Computed values

monoclinic Y5Se7 (space group No. 12) was studied in r2SCAN+rVV10, where its shear modulus equals 35 GPa and its tensile modulus equals 91 GPa.
Within r2SCAN, monoclinic Cu4GeS4 (space group No. 14) is found to have a shear modulus of 27 GPa and a tensile modulus of 72 GPa.
Within r2SCAN, orthorhombic Tb2BaO4 (space group No. 62) is found to have a shear modulus of 62 GPa and a tensile modulus of 161 GPa.
Within r2SCAN, In6IrO12 (space group R-3) is found to have a shear modulus of 63 GPa and a tensile modulus of 169 GPa.